First-principles data

crystal  symmetry  case  method  remark  result  experiment
ferroelectric orthorhombic ZrO₂  -  vanadium dopant on a Zr site  r2SCAN with HSE06 band edges  less sure for a partly filled d or f shell; the host's gap may be too narrow; this method missed its lab check  trap level E_t − E_v (1+/0) 2.24 eV; trap depth E_c − E_t (1+/0) 3.26 eV; trap level E_t − E_v (0/1-) 2.79 eV; trap depth E_c − E_t (0/1-) 2.71 eV; trap level E_t − E_v (1-/2-) 4.38 eV; trap depth E_c − E_t (1-/2-) 1.12 eV  -
ZB GaAs  -  point defect Kᵢ  r2SCAN with HSE06 band edges + a hydrogenic model with r2SCAN's band mass  a lower state may be missing; spin-orbit coupling matters here, and is left out  trap level E_t − E_v (1+/0) 1.35 eV; trap depth E_c − E_t (1+/0) 0.01 eV  -
ScAl7N8  Cm  Na on Al's site, an ordered alloy, on the 2a site with 4 N neighbours at a mean 1.91 Å  DD-RSH-CAM  a lower state may be missing; a charge may not be stable  trap level E_t − E_v (1-/2-) 2.39 eV; trap depth E_c − E_t (1-/2-) 3.62 eV  -
2H-WS₂  -  point defect Ru_W  DD-RSH-CAM  less sure for a partly filled d or f shell; a lower state may be missing  trap level E_t − E_v (0/1-) 1.29 eV; trap depth E_c − E_t (0/1-) 0.33 eV  -
As substituting for Se in free-standing monolayer 1T-PtSe₂  -  -  DFT-HSE06  a charge is only barely stable; such values missed their lab check  trap level E_t − E_v (1+/0) 0.02 eV; trap depth E_c − E_t (1+/0) 1.96 eV; ε(+1/0) vs. vacuum -6.11 eV  -
Ta_Mo point defect in suspended monolayer 2H-MoSe₂  -  -  dielectric-dependent range-separated hybrid r2SCAN  such values missed their lab check  trap level E_t − E_v (0/1-) 0.83 eV; trap depth E_c − E_t (0/1-) 1.60 eV; ε(0/-1) vs. vacuum -5.15 eV  -
α-GeTe  R3m  point defect Sb_Ge  DD-RSH-CAM + a hydrogenic model with r2SCAN's band mass  spin-orbit coupling matters here, and is left out; this method missed its lab check  trap level E_t − E_v (1+/0) 0.55 eV; trap depth E_c − E_t (1+/0) 0.00 eV  -
ZnInGaO4  R3m  P on O's site, on the 3a site with 3 Ga neighbours at a mean 1.91 Å  DFT-HSE06  a lower state may be missing; a charge may not be stable; the host's gap may be too narrow; not checked against measurements  trap level E_t − E_v (1+/1-) 3.00 eV; trap depth E_c − E_t (1+/1-) 0.04 eV  -
monoclinic HfO₂  -  point defect As_O, 4e Wyckoff site with mixed coordination by hafnium (3) and oxygen (1), ⟨d⟩ = 2.19 Å over all neighbours  G₀W₀@r2SCAN + r2SCAN relaxation energies  an unsure finite-size correction; the host's gap may be too narrow; not converged with the cell's size; not checked against measurements  trap level E_t − E_v (5+/3+) 1.99 eV  -
vacancy–substitutional complex V_S–Ru_Mo in a freestanding 2H-MoS₂ sheet  -  -  r2SCAN+rVV10  such values missed their lab check  trap level E_t − E_v (1+/0) 0.27 eV; trap depth E_c − E_t (1+/0) 1.50 eV; ε(+1/0) vs. vacuum -5.89 eV; trap level E_t − E_v (0/1-) 1.62 eV; trap depth E_c − E_t (0/1-) 0.15 eV; ε(0/-1) vs. vacuum -4.54 eV  -
sellaite (MgF₂)  -  point defect As_Mg  DD-RSH-CAM  a charge may not be stable; the host's gap may be too wide  trap level E_t − E_v (3-/4-) 12.92 eV; trap depth E_c − E_t (3-/4-) 1.29 eV  -
a-InGaZnO (In:Ga:Zn = 1:4:1) with one O atom replaced by N  -  site: O, original first shell: 3 Ga at 1.85/1.90/2.13 Å + 1 Zn at 2.20 Å  DFT-r2SCAN  a learned potential made the glass; not checked against measurements, and a related check on crystals missed; one site in one model; includes a lasting rearrangement of the glass  trap level E_t − E_v (1+/1-) 1.01 eV  -
2H-MoTe₂  P6₃/mmc  point defect Sn_Te  DFT-HSE06  a charge may not be stable  trap level E_t − E_v (1-/2-) 0.95 eV; trap depth E_c − E_t (1-/2-) 0.25 eV  -
4H-SiC  P6₃mc  point defect Tiᵢ, net magnetization 2 μB (q = +2), 3 μB (q = +1)  DFT-HSE06  -  trap level E_t − E_v (2+/1+) 1.91 eV; trap depth E_c − E_t (2+/1+) 1.23 eV  -
wurtzite ZnO  -  point defect Zr_Zn  DD-RSH-CAM + a hydrogenic model with r2SCAN's band mass  less sure for a partly filled d or f shell; the host's gap may be too wide  trap level E_t − E_v (2+/1+) 3.81 eV; trap depth E_c − E_t (2+/1+) 0.13 eV; trap level E_t − E_v (1+/0) 3.91 eV; trap depth E_c − E_t (1+/0) 0.03 eV  -
In on Si's site in free-standing monolayer MoSi2N4  -  -  r2SCAN+rVV10 with spin–orbit coupling  an unsure charge correction; such values missed their lab check  trap level E_t − E_v (1-/2-) 2.49 eV; trap depth E_c − E_t (1-/2-) -0.59 eV; ε(-1/-2) vs. vacuum -2.98 eV  -
diamond cubic Si  -  point defect Ni_Si, lowest formation energy configuration for each q  DD-r2SCAN  the spin is unsure  trap level E_t − E_v (1-/2-) 1.02 eV; dε(-1/-2)/dP, referenced to the VBM 10 meV/GPa; shift per unit pressure of the (-1/-2) trap depth measured from the conduction band edge, E_C − E_T -26 meV/GPa  Si (Fd-3m): defect level above the valence band = 0.7 eV (for Ni, acceptor, second ionization level (E2))
alpha-Ga₂O₃  R-3c  point defect Alᵢ  r2SCAN with HSE06 band edges + a hydrogenic model with r2SCAN's band mass  a lower state may be missing; the host's gap may be too narrow  trap level E_t − E_v (2+/1+) 4.57 eV; trap depth E_c − E_t (2+/1+) 0.07 eV; trap level E_t − E_v (1+/0) 4.62 eV; trap depth E_c − E_t (1+/0) 0.02 eV  -
amorphous MgAl₂O₄ with one added Zn atom  -  mean of per-cell minimum-energy sites  HSE06 on r2SCAN geometries  not checked against measurements; a learned potential made the glass  trap level E_t − E_v (2+/0) 3.73 eV  -
wurtzite AlN  P63mc  Si on N's site, net spin 1 μB at charge +4 and 2 μB at charge +3  DFT-HSE06  it has rearranged away from the named sites; one charge is never the lowest (negative U); an unsure charge correction  trap level E_t − E_v (4+/3+) 1.11 eV; trap depth E_c − E_t (4+/3+) 4.48 eV  -
cubic BAs  F-43m  point defect C_B  r2SCAN with HSE06 band edges  this method missed its lab check  trap level E_t − E_v (1+/0) 1.47 eV; trap depth E_c − E_t (1+/0) 0.35 eV  -
zinc-blende InP  F-43m  point defect As_In, lowest formation energy configuration for each q  DD-r2SCAN  -  trap level E_t − E_v (2+/1+) 0.59 eV; dε(+2/+1)/dP, referenced to the VBM 13 meV/GPa; shift per unit pressure of the (+2/+1) trap depth measured from the conduction band edge, E_C − E_T 75 meV/GPa  -
bixbyite Y₂O₃  -  point defect Ru_Y, substitutional site 8a, coordination number 6 with O ligands, mean bond length at the site 2.28 Å  G₀W₀@r2SCAN + r2SCAN relaxation energies  less sure for a partly filled d or f shell; the host's gap may be too narrow; not converged with the cell's size; not checked against measurements  trap level E_t − E_v (0/1-) 4.36 eV  -
interstitial Fe inside the layer in free-standing monolayer 1T-SnS2  -  -  rev-vdW-DF2  the same atoms are lower as another defect; such values missed their lab check  trap level E_t − E_v (1+/0) 0.77 eV; trap depth E_c − E_t (1+/0) 0.71 eV; ε(+1/0) vs. vacuum -6.17 eV  -